{"formula": "tetragonal Sc2MoGe2", "sg": "No. 127", "xc": "r2SCAN", "magnitude of CQ(Mo) [MHz]": 5.47, "max. NQR freq. (Mo) [MHz]": 1.64, "Vzz(Ge) [×10²¹ V/m²]": 7.51, "Ge quadrupolar asymmetry parameter ηQ": 0.59, "magnitude of CQ(Ge) [MHz]": 35.6, "max. NQR freq. (Ge) [MHz]": 5.76}
{"formula": "tetragonal LaScSi", "sg": "No. 129", "xc": "r2SCAN", "magnitude of CQ(Sc) [MHz]": 3.55, "max. NQR freq. (Sc) [MHz]": 0.761, "Vzz(Si) [×10²¹ V/m²]": 0.36, "Si quadrupolar asymmetry parameter ηQ": 0.00}
{"formula": "cubic La3Cu4Al4", "sg": "No. 217", "xc": "r2SCAN", "magnitude of CQ(Cu) [MHz]": 4.04, "max. NQR freq. (Cu) [MHz]": 2.02, "Vzz(Al) [×10²¹ V/m²]": 0.59, "Al quadrupolar asymmetry parameter ηQ": 0.00, "magnitude of CQ(Al) [MHz]": 2.10, "max. NQR freq. (Al) [MHz]": 0.630}
{"formula": "tetragonal Pd2CuSn", "sg": "No. 123", "xc": "r2SCAN", "magnitude of CQ(Cu) [MHz]": 26.0, "max. NQR freq. (Cu) [MHz]": 13.0, "Vzz(Sn) [×10²¹ V/m²]": -4.17, "Sn quadrupolar asymmetry parameter ηQ": 0.00}
{"formula": "BaAg2AsS4", "sg": "I222", "xc": "r2SCAN+rVV10", "magnitude of CQ(S) [MHz]": 23.2, "max. NQR freq. (S) [MHz]": 12.5}
{"formula": "rhombohedral Ba2PrSbO6", "sg": "No. 148", "xc": "r2SCAN", "magnitude of CQ(Sb) [MHz]": 2.71, "max. NQR freq. (Sb) [MHz]": 0.812, "Vzz(O) [×10²¹ V/m²]": 6.28, "O quadrupolar asymmetry parameter ηQ": 0.14, "magnitude of CQ(O) [MHz]": 3.89, "max. NQR freq. (O) [MHz]": 1.16}
{"formula": "tetragonal Ta4VRu3", "sg": "No. 123", "xc": "r2SCAN", "magnitude of CQ(V) [MHz]": 0.402, "max. NQR freq. (V) [MHz]": 0.086}
{"formula": "hexagonal Ta2Co3Si", "sg": "No. 194", "xc": "r2SCAN", "magnitude of CQ(Co) [MHz]": 13.1, "max. NQR freq. (Co) [MHz]": 2.58, "Vzz(Si) [×10²¹ V/m²]": -2.05, "Si quadrupolar asymmetry parameter ηQ": 0.00}
{"formula": "tetragonal Ca2NiPd3As4", "sg": "No. 115", "xc": "r2SCAN", "magnitude of CQ(Ni) [MHz]": 1.14, "max. NQR freq. (Ni) [MHz]": 0.570}
{"formula": "rhombohedral LiGeBr3", "sg": "No. 161", "xc": "r2SCAN+rVV10", "magnitude of CQ(Ge) [MHz]": 21.4, "max. NQR freq. (Ge) [MHz]": 3.57, "Vzz(Br) [×10²¹ V/m²]": 24.6, "Br quadrupolar asymmetry parameter ηQ": 0.44, "magnitude of CQ(Br) [MHz]": 184, "max. NQR freq. (Br) [MHz]": 94.9}
{"formula": "hexagonal ScPdZn", "sg": "No. 189", "xc": "r2SCAN", "magnitude of CQ(Zn) [MHz]": 5.03, "max. NQR freq. (Zn) [MHz]": 1.50}
{"formula": "hexagonal ordered Zr0.5Ti0.5B2", "sg": "No. 191", "xc": "r2SCAN", "magnitude of CQ(Ti) [MHz]": 9.91, "max. NQR freq. (Ti) [MHz]": 2.12, "Vzz(B) [×10²¹ V/m²]": 0.21, "B quadrupolar asymmetry parameter ηQ": 0.00, "magnitude of CQ(B) [MHz]": 0.201, "max. NQR freq. (B) [MHz]": 0.101}
{"formula": "tetragonal SrPt2CuGa", "sg": "No. 119", "xc": "r2SCAN", "magnitude of CQ(Cu) [MHz]": 4.06, "max. NQR freq. (Cu) [MHz]": 2.03, "Vzz(Ga) [×10²¹ V/m²]": -0.48, "Ga quadrupolar asymmetry parameter ηQ": 0.00, "magnitude of CQ(Ga) [MHz]": 1.97, "max. NQR freq. (Ga) [MHz]": 0.985}
{"formula": "K3CaHP2O8", "sg": "C2/m", "xc": "r2SCAN", "magnitude of CQ(H) [MHz]": 0.019, "max. NQR freq. (H) [MHz]": 0.019, "Vzz(P) [×10²¹ V/m²]": 1.49, "P quadrupolar asymmetry parameter ηQ": 0.50}
{"formula": "La2Pt4Sn3Ge", "sg": "P-4m2", "xc": "r2SCAN", "magnitude of CQ(Ge) [MHz]": 29.0, "max. NQR freq. (Ge) [MHz]": 4.83}
{"formula": "MnPdAu2", "sg": "P4/mmm", "xc": "r2SCAN", "magnitude of CQ(Pd) [MHz]": 55.8, "max. NQR freq. (Pd) [MHz]": 16.7}
{"formula": "triclinic CaVO3", "sg": "No. 2", "xc": "r2SCAN+U", "magnitude of CQ(V) [MHz]": 4.31, "max. NQR freq. (V) [MHz]": 0.837}
{"formula": "Na2Pt3Ga", "sg": "R-3m", "xc": "r2SCAN", "magnitude of CQ(Ga) [MHz]": 43.5, "max. NQR freq. (Ga) [MHz]": 21.7}
{"formula": "tetragonal LaTiIr2Al", "sg": "No. 119", "xc": "r2SCAN", "magnitude of CQ(Ti) [MHz]": 10.3, "max. NQR freq. (Ti) [MHz]": 2.22, "Vzz(Al) [×10²¹ V/m²]": 0.21, "Al quadrupolar asymmetry parameter ηQ": 0.00, "magnitude of CQ(Al) [MHz]": 0.759, "max. NQR freq. (Al) [MHz]": 0.228}
{"formula": "HfZrTiNi3PdAs4", "sg": "Pm", "xc": "r2SCAN", "magnitude of CQ(Zr) [MHz]": 16.0, "max. NQR freq. (Zr) [MHz]": 4.78, "Vzz(Ti) [×10²¹ V/m²]": -1.51, "Ti quadrupolar asymmetry parameter ηQ": 0.75, "magnitude of CQ(Ti) [MHz]": 9.05, "max. NQR freq. (Ti) [MHz]": 1.82}
{"formula": "triclinic C34H30N2NiO12", "sg": "No. 2", "xc": "r2SCAN+rVV10", "magnitude of CQ(Ni) [MHz]": 17.8, "max. NQR freq. (Ni) [MHz]": 8.95}
{"formula": "monoclinic Ba2Pd6GaBi", "sg": "No. 12", "xc": "r2SCAN", "magnitude of CQ(Ga) [MHz]": 55.2, "max. NQR freq. (Ga) [MHz]": 27.6, "Vzz(Bi) [×10²¹ V/m²]": 7.81, "Bi quadrupolar asymmetry parameter ηQ": 0.56, "magnitude of CQ(Bi) [MHz]": 79.7, "max. NQR freq. (Bi) [MHz]": 12.9}
{"formula": "tetragonal ordered SrRh2Sb1.5As0.5", "sg": "No. 115", "xc": "r2SCAN", "magnitude of CQ(As) [MHz]": 83.2, "max. NQR freq. (As) [MHz]": 41.6}
{"formula": "Mg14ZnIn", "sg": "P4/mmm", "xc": "r2SCAN", "magnitude of CQ(In) [MHz]": 48.7, "max. NQR freq. (In) [MHz]": 8.12}